Computed values

## Al2SbAs (P-4m2), tantalum replacing aluminum, alloy with an ordered atomic arrangement
r2SCAN+rVV10 with HSE06 band edges results
zero-phonon transition energy for hole capture by the q = 0 defect: 0.67 eV
relaxation energy E_rel (hole capture, initial charge 0): 0.13 eV
avg. phonon energy (h⁺ capture at q = 0): 31 meV
Huang–Rhys factor (lower bound) for hole capture in the 0 charge state: 4.4
classical activation energy for non-radiative capture of a hole by the defect with charge 0: 0.54 eV
PL band width W(300 K) for hole capture by the 0 state: 0.21 eV

## GaAl7N8 (Cm), niobium replacing gallium, alloy with an ordered atomic arrangement
DD-RSH-CAM results
zero-phonon transition energy for hole capture by the q = +1 defect: 3.21 eV
relaxation energy E_rel (hole capture, initial charge +1): 0.84 eV
avg. phonon energy (h⁺ capture at q = +1): 89 meV
Huang–Rhys factor (lower bound) for hole capture in the +1 charge state: 9.4
classical activation energy for non-radiative capture of a hole by the defect with charge +1: 1.68 eV
vertical emission energy for radiative hole capture by the +1 state: 2.37 eV

## MgZn7Se8 (F-43m), arsenic replacing zinc, ordered alloy, Wyckoff position 4b, coordinated by 4 Se at an average distance of 2.47 Å
HSE06 results
zero-phonon transition energy for hole capture by the q = 0 defect: 1.78 eV
relaxation energy E_rel (hole capture, initial charge 0): 0.85 eV
avg. phonon energy (h⁺ capture at q = 0): 14 meV
Huang–Rhys factor (lower bound) for hole capture in the 0 charge state: 63.0
classical activation energy for non-radiative capture of a hole by the defect with charge 0: 0.25 eV
vertical emission energy for radiative hole capture by the 0 state: 0.93 eV

## InAl3P4 (P-43m), Pt on Al's site, an ordered alloy
DD-RSH-CAM results
zero-phonon transition energy for hole capture by the q = -1 defect: 1.32 eV
relaxation energy E_rel (hole capture, initial charge -1): 0.23 eV
avg. phonon energy (h⁺ capture at q = -1): 33 meV
Huang–Rhys factor (lower bound) for hole capture in the -1 charge state: 7.0
classical activation energy for non-radiative capture of a hole by the defect with charge -1: 1.32 eV
vertical emission energy for radiative hole capture by the -1 state: 1.10 eV